[r2SCAN meta-GGA] diffusion of the interstitial H along the Σ7 (21-30) twin boundary in WC-type TaN (remark: not checked against measurements): ΔE_m ([0001]) = 0.49 eV, ΔE_m ([4-510]) = 2.24 eV, minimum migration barrier over directions, relative to the bulk value = -1.64 eV, migration barrier in the easiest direction minus the bulk's, plus the segregation energy = -3.02 eV
[DFT (PBEsol)] wurtzite GaN with Mg on 16.7% of the cation sites and Sn on 16.7% of the cation sites, stress-free, one quasi-random Ga32Mg8Sn8N48 cell (remark: not checked against measurements): ε_⊥(0) relative to c at fixed strain = 11.06, static k value along c at fixed strain = 12.37
[LAK on r2SCAN geometries] amorphous Ga-Zn oxide (Ga:Zn = 1:1), O atom (bonded to 2 Ga and 1 Zn; 3.04 Å from the defect) at an O vacancy holding two H (charge +2; as one H on metal and a hydroxyl; the missing O was bonded to 2 Ga and 1 Zn; nearest metals Ga at 1.7 Å, Ga at 1.9 Å, Zn at 2.3 Å, Zn at 2.7 Å and Ga at 3.4 Å) (remark: such values missed their lab check; a learned potential made the glass; the sign means little, as η is near 1): ¹⁷O NMR quadrupolar coupling parameter C_Q = -4.06 MHz
[r2SCAN meta-GGA] amorphous In-Zn mixed oxide with a molar In-to-Zn ratio of 1:2, Zn atom (bonded to 4 O at 1.87 to 2.09 Å), defect-free, quenched sample 5 (remark: such values missed their lab check; a learned potential made the glass): ⁶⁷Zn quadrupolar coupling constant C_Q = -23.2 MHz, η (EFG) = 0.62
[HSE06 on r2SCAN geometries] amorphous 1:2:1 indium-gallium-zinc oxide, Ga atom (bonded to 5 O at 1.89 to 2.06 Å), defect-free, quenched sample 8 (remark: such values missed their lab check; a learned potential made the glass): ⁷¹Ga quadrupole coupling C_Q (eQV_zz/h) = 9.0 MHz
[RPBE at r2SCAN's lattice] zinc-blende gallium monoarsenide, substitutional silicon on the gallium site paired with substitutional oxygen on the arsenic site (Si_{Ga}–O_{As}), charge 0, Cs symmetry, local vibrational mode: the 3rd highest of 4: harmonic mode frequency ω (64-site supercell, Brillouin zone sampled at one point) = 361 cm⁻¹
[r2SCAN meta-GGA] wurtzite gallium mononitride, substitutional silicon on the gallium site paired with substitutional magnesium on the gallium site (Si_{Ga}–Mg_{Ga}), charge 0, C1 symmetry, local vibrational mode: the 8th highest of 9, in a phonon gap: fraction of the mode's kinetic energy localized on the defect's Si atom = 0.42, fractional contribution to the mode's kinetic energy from the larger contributor of 2 nitrogen atoms 1.79 Å from the defect's silicon = 0.12, modal KE fraction (N neighbour, 1.78 Å from defect Si) = 0.09, mode kinetic energy fraction on N at 1.79 Å from the defect Si atom (lower value of 2 such neighbors) = 0.04, modal KE fraction (N neighbour, 1.74 Å from defect Si) = 0.03, fraction of the mode's kinetic energy on a nearby Mg atom = 0.03
[PW6B95-D3(BJ)//ωB97X-D3(BJ)] gaseous Rh(CH3CH2O)F5 (remark: spin-contaminated; a ground state's spin is unsure; a species has a lower, rearranged form): energy of the quartet relative to the doublet = -2.2 kJ/mol
[optB88-vdW//rev-vdW-DF2] reaction AlH(Cp)* → Al(Cp)* + H* on Al/Ru-terminated RuAl(110) (remark: the same calculation in rev-vdW-DF2 missed its lab check; an adsorbate's ring lies on the surface, and has nearly left its metal; the top lies below the separated reactants or products): E_TS − E_IS, with the adsorbed reactant as initial state = 0.04 eV
[HSE06 hybrid DFT] 4H-carborundum, silicon-site vacancy paired with substitutional magnesium on the silicon site (V_{Si}–Mg_{Si}), on the quasi-cubic site of Si and the quasi-cubic site of Si, net spin 1 μB at charge +1 and 0 μB at charge 0 (remark: the spin is unsure; may be a broken-symmetry spin state; the same atoms are lower as another defect; such barriers missed their lab check, and real ones can be far lower): hole capture barrier E_b (classical, CCD, initial charge state q = 0) = 0.00 eV, Marcus barrier height for hole trapping at the defect with charge 0 = 0.00 eV
[r2SCAN meta-GGA] NiSi2 (nickel disilicide) [Fm-3m, No. 225], cobalt diffusing by the vacancy mechanism, starting from Co on Si's site and a vacancy of Si, whose lowest pair has Co moved to Ni's site: Bader charge of Co in the lowest-energy configuration = -1.06 e, magnetic moment of Co in the lowest-energy state = 0 μ_B, ground-state relaxation volume = -18.4 Å3, closest Co-Si contact in the lowest-energy structure = 2.24 Å, closest Co-Ni contact in the lowest-energy structure = 2.54 Å
[HSE06 hybrid DFT] diamond (carbon), silver at a substitutional site (Ag_{C}), charge -2, spin 1/2, about Cs symmetry, nucleus: C with 4 C at 1.49 to 1.56 Å, 1.49 Å from the atom with the most spin, mean of 3 alike: ¹³C hyperfine A-tensor eigenvalue closest to zero = -18.0 MHz, principal ¹³C hyperfine coupling constant of intermediate magnitude = -18.5 MHz, ¹³C hyperfine principal value A_zz (largest in magnitude) = -19.8 MHz, core contribution to A_iso(¹³C) = 2.25 MHz
[HSE06 hybrid DFT] beta-gallium sesquioxide, substitutional iridium on the gallium site (Ir_{Ga}), charge +2, spin 1, on the Ga site with 6 O at a mean 2.00 Å, about Cs symmetry, nucleus: O with 2 Ga at 1.90 to 2.03 Å and 1 Ir at 1.94 Å, 1.94 Å from the atom with the most spin, mean of 2 alike: integrated p spin density inside the atomic PAW sphere = 0.131 electrons
[HSE06 hybrid DFT] zinc-blende InP [F-43m], In on P's site, charge 0, spin 1, about C3v symmetry, nucleus: In with 4 P at 2.54 to 2.56 Å, 6.56 Å from the atom with the most spin, mean of 3 alike (remark: the isotropic part lacks core polarization): indium-115 isotropic HFC constant = 15.2 MHz, anisotropic ¹¹⁵In hyperfine interaction constant b (A∥ = a + 2b) = 2.07 MHz
[LAK on r2SCAN geometries] amorphous Ga-Zn mixed oxide with a molar Ga-to-Zn ratio of 1:5, Ga atom (bonded to 4 O; 3.74 Å from the defect) at an O vacancy with one H 2.4 Å away (charge -1; as H on metal; the missing O was bonded to 4 Zn; the metals nearest to the vacant site are Zn at 1.6 Å, Zn at 1.6 Å, Zn at 1.8 Å, Zn at 2.3 Å and Zn at 3.2 Å) (remark: such values missed their lab check; a learned potential made the glass; the structure isn't a minimum in HSE06; it may ionize in a larger cell; metals trap two of the electrons, and in HSE06 such forms are almost never as stable as charge +1): ⁷¹Ga quadrupole coupling C_Q (eQV_zz/h) = 21.9 MHz
[RPBE] diffusion of the N self-interstitial along the Σ9 (221)[1-10] symmetric tilt grain boundary in rock-salt TiN (remark: not checked against measurements): ΔE_m ([1-10]) = 2.57 eV, ΔE_m ([11-4]) = 2.94 eV, minimum migration barrier over directions, relative to the bulk value = 1.90 eV, migration barrier in the easiest direction minus the bulk's, plus the segregation energy = -2.87 eV
[harmonic transition-state theory on optB88-vdW//rev-vdW-DF2] step Mo((CH3)3CN)2(N(CH3)2)2* ⟶ Mo(CH3C(CH2)(CH3)N)((CH3)3CN)(N(CH3)2)2* + H* over Mo(321) bearing 5.4 × 10¹⁴ CH3 cm⁻², 1.67 nm² cell (remark: the same calculation in rev-vdW-DF2 missed its lab check on clean surfaces' barriers; the layer rearranges into a higher form than its reference, and a lower one may exist; the search may have missed a lower arrangement of the layer; may be too fast, as any rise to the separated fragments isn't counted): log10 of the reactive sticking probability at 300 °C, assuming no blocking by the layer = -1.4
[r2SCAN+rVV10 with HSE06 band edges] ordered GeSe0.75S0.25 [P-1, No. 2], substitutional iridium on the germanium site (Ir_{Ge}), an ordered alloy, on the 2i site with 1 S + 2 Se neighbours at a mean 2.53 Å: highest stable charge q = 1 e, lower end of the stable charge-state range = -3 e
[rev-vdW-DF2] clean (111) surface of rhodium, band of the symmetric C-H stretch of CH2 bonded to C and Zn (mixed with the antisymmetric C-H stretch of CH3 bonded to C; one mode per cell) at the reacting site after the step ZnEt2 → ZnEt* + Et*, 1.0 nm² cell (remark: not checked against measurements; the product may have lower forms): I_IR per cell (E ⊥ surface) = 3.4 km/mol
[HSE06 on r2SCAN geometries] amorphous In-Zn mixed oxide with a molar In-to-Zn ratio of 1:5, O atom (bonded to 1 In and 2 Zn at 1.93 to 2.02 Å), defect-free, quenched sample 3 (remark: such values missed their lab check; a learned potential made the glass): ¹⁷O NMR quadrupolar coupling parameter C_Q = 4.49 MHz
[HSE06+rVV10 on r2SCAN+rVV10 geometries] one Mg atom on free-standing monolayer 1H-MoTe2 with two Te vacancies, one in each face and as close as they can be (remark: the same calculation in r2SCAN+rVV10 missed its lab check; may not be converged): energy at the penetration transition state, referenced to the free atom = -1.14 eV, transition-state energy of through-layer migration, adatom on the pristine layer as reference = -0.76 eV
[optB86b-vdW on r2SCAN geometries] TaB2 (tantalum diboride) [P6/mmm, No. 191], tin diffusing by the vacancy mechanism, on Ta's site, paired with a vacancy of Ta (remark: the same calculation in r2SCAN missed its lab check): extrinsic diffusion activation energy (fixed vacancy concentration) = 4.65 eV
[r2SCAN-D4/SMD//B3LYP-D4] aqueous oxidation of the Si-Si bond of SiH(OSiH3)(SiH3)-SiH3 (a cluster model of silicon's native oxide) by peracetic acid with HF, 3 further explicit waters, etchant at 1 mol/L, its parts already together, multistep oxidation (remark: this method missed its lab check): Gibbs energy of activation at 25 °C taken as the largest increase from the reactants or any preceding minimum = 72.1 kJ mol⁻¹, log10 of the pseudo-first-order Eyring rate constant per bond in s⁻¹ at 25 °C and 1 mol/L preassociated etchant = 0.2
[r2SCAN+rVV10] (0001)-oriented wurtzite AlN between short-circuited oxygen-terminated RuO2(101) electrodes, 8 cation planes thick, rutile RuO2 strained to fit the film, single domain, polarized from bottom to top, with one N moved from the film's outermost layer into the electrode at the bottom interface, one per 50 Å², neutral cell, planes counted from the interface that the polarization points away from (remark: not checked against measurements; an electrode reconstructed; the vacancy moved or changed its form; the defect may be spread over several sites): electronic density of states D(E_F) in cation layer 1 = 0.012 per eV per cation, electronic density of states D(E_F) in cation layer 2 = 0.0010 per eV per cation, electronic density of states D(E_F) in cation layer 3 = 0.00016 per eV per cation, electronic density of states D(E_F) in cation layer 4 = 2.6e-05 per eV per cation, electronic density of states D(E_F) in cation layer 5 = 3.6e-05 per eV per cation, electronic density of states D(E_F) in cation layer 6 = 0.00023 per eV per cation